Simulation summary

formula	space group	system	functional	remark	mean electron effective mass [electron masses]
SnGeSeTe	R3m	-	hybrid DFT (HSE06)	-	0.25
Ta2SbO7F	Cmmm	-	DFT (r2SCAN)	-	0.33
MgAg2SnTeSe3	Cm	-	DFT (r2SCAN)	-	0.09
BeMg2TeSeS	Cm	-	DFT (PBEsol)	-	0.24
Na2CdTiO4	I-4	-	DFT (r2SCAN)	-	0.65
Mg2NiBr6	C2/m	2D form, 1-layer	rVV10	-	2.38
Rb2GeClIBr2	Immm	-	DFT (r2SCAN)	-	0.12
Al5P3AsSb	R3m	-	DFT (r2SCAN)	-	0.34
RhSbSe4	C2/m	-	r2SCAN+D3(BJ)	-	1.59
AlIn3Ge4O14	R-3m	-	TM	-	0.21
Ga5AlP4As2	Cm	-	HISS+SOC	doubtful	0.32
MgAsSe3	R-3	-	rev-vdW-DF2	-	0.56